We ran DFT (PBE) on L12 FePd3 and found that its density of states within about 0.2 eV of the Fermi energy is 0.915 states/eV per atom, its average vF is 2.941 10⁵ m/s, its spin polarisation of the electronic states near the Fermi level is -50.33 % and its maximum local spin moment is 3.292 μB. When it is measured, the ordered moment is 2.7 μB (Cu3Au type, for Fe). When NbV2W3 intermetallic (Cmmm) is calculated with LDA (VWN) (remark: doubtful: the k-mesh, or the interpolation on it, may be too coarse), the density of states within about 0.2 eV of the Fermi energy is 0.745 states/eV per atom. We ran PBE+D3 on face-centered cubic Au and found that its density of states within about 0.2 eV of the Fermi energy is 0.283 states/eV per atom, its average vF is 13.44 10⁵ m/s, its Drude ħω_p (rms average over x, y and z) is 8.946 eV and its ρ0λ averaged over transport directions is 8.405 10⁻¹⁶ Ω m². Experimentally, Au (Fm-3m) has a plasma energy of 9.02 eV (Drude fit to measurements, epsilon infinity taken as 1). We ran RPBE on the titanium carbide TiC (P63mc) and found that its density of states within about 0.2 eV of the Fermi energy is 0.121 states/eV per atom. We ran DFT (PBE) on TlInAsI (Fmmm) (remark: doubtful) and found that its density of states within about 0.2 eV of the Fermi energy is 0.133 states/eV per atom. We ran r²SCAN+rVV10 on WCrP2I2 (P-6m2) (on the lattice of WMoP2I2) (remark: doubtful) and found that its density of states within about 0.2 eV of the Fermi energy is 0.677 states/eV per atom. When GeSe2 (P-3m1) is calculated with rev-vdW-DF2, the density of states within about 0.2 eV of the Fermi energy is 0.318 states/eV per atom and the average vF is 3.342 10⁵ m/s. When Heusler MnCo2Ga is calculated with DFT (PBE), the density of states within about 0.2 eV of the Fermi energy is 0.589 states/eV per atom, the average vF is 2.018 10⁵ m/s, the spin polarisation of the electronic states near the Fermi level is 67.86 %, the maximum local spin moment is 2.742 μB, the Drude ħω_p (rms average over x, y and z) is 2.181 eV and the ρ0λ averaged over transport directions is 24.21 10⁻¹⁶ Ω m². Experimentally, it has an ordered moment of 3 μB (L21, for Mn). We ran DFT (PBEsol) on HfCrN (Cmmm) (+1.12% shear strain between [100] and [001]) and found that its density of states within about 0.2 eV of the Fermi energy is 0.787 states/eV per atom, its spin polarisation of the electronic states near the Fermi level is 11.89 % and its maximum local spin moment is 0.815 μB. We ran LDA (VWN) on Si2CGe (P-4m2) and found that its density of states within about 0.2 eV of the Fermi energy is 0.209 states/eV per atom. When Ir2Ni2SiGe (P3m1) (at 2.5 GPa) is calculated with DFT (PBEsol), the density of states within about 0.2 eV of the Fermi energy is 0.599 states/eV per atom. When the tungsten molybdenum hafnium silicide W2MoHfSi5 (Cm) is calculated with DFT (PBEsol), the density of states within about 0.2 eV of the Fermi energy is 0.080 states/eV per atom. We ran DFT (PBEsol) on SrAgMnAs2 (I-4m2) and found that its density of states within about 0.2 eV of the Fermi energy is 0.282 states/eV per atom, its spin polarisation of the electronic states near the Fermi level is 51.89 % and its maximum local spin moment is 3.648 μB. We ran WC on MoW (Cmmm) and found that its density of states within about 0.2 eV of the Fermi energy is 0.543 states/eV per atom and its average vF is 7.583 10⁵ m/s. When Ag3Zn3Ga2 intermetallic (P-6m2) is calculated with LDA (VWN), the density of states within about 0.2 eV of the Fermi energy is 0.239 states/eV per atom. When the lanthanum scandium titanium oxide La2ScTiO6 (P4/mmm) (lattice parameters set to La2ScAlO6 values) is calculated with DFT (r2SCAN), the density of states within about 0.2 eV of the Fermi energy is 0.371 states/eV per atom. We ran DFT (PBE) on the europium manganese antimonide EuMn2Sb2 (P3m1) (at 6 GPa) (remark: doubtful) and found that its density of states within about 0.2 eV of the Fermi energy is 0.876 states/eV per atom and its spin polarisation of the electronic states near the Fermi level is 48.11 %. When NiRu intermetallic (P4/mmm) (lattice parameters set to NiFe values) is calculated with DFT (LDA), the density of states within about 0.2 eV of the Fermi energy is 1.043 states/eV per atom, the average vF is 4.644 10⁵ m/s and the maximum local spin moment is 0.000 μB. We ran r²SCAN+rVV10 on NbWSe2Te2 (P3m1) ((0001)-plane biaxial strain: +3%, cell clamped out of plane) and found that its density of states within about 0.2 eV of the Fermi energy is 0.540 states/eV per atom. When YNbCoAu (Amm2) is calculated with WC, the density of states within about 0.2 eV of the Fermi energy is 0.530 states/eV per atom and the average vF is 3.446 10⁵ m/s. When a sheet of MoSeTe (+4.5% biaxial strain in its plane) is calculated with r²SCAN+rVV10 (remark: doubtful), the density of states within about 0.2 eV of the Fermi energy is 0.215 states/eV per atom. We ran DFT (r2SCAN) on rock-salt LaP ((001) in-plane biaxial strain of +3%) (remark: doubtful) and found that its density of states within about 0.2 eV of the Fermi energy is 0.053 states/eV per atom. When RuCoNiSi6 (I4mm) (at 6 GPa) is calculated with WC, the density of states within about 0.2 eV of the Fermi energy is 0.343 states/eV per atom. We ran DFT (PBEsol) on Ti2NbRu3 intermetallic (P4/mmm) and found that its density of states within about 0.2 eV of the Fermi energy is 0.560 states/eV per atom, its Drude ħω_p (rms average over x, y and z) is 4.068 eV, its basal-plane Drude plasma energy ħω_p is 4.538 eV, its intraband plasma energy for polarisation parallel to the c axis is 2.907 eV, its ρ0λ averaged over transport directions is 14.35 10⁻¹⁶ Ω m² and its basal-plane ρλ is 11.83 10⁻¹⁶ Ω m².